Calculations on Pt2Li3AgH4 (space group C2) with SCAN (remark: doubtful: it includes the strain energy of another functional's geometry) yield an energy of formation of -0.41 eV per atom.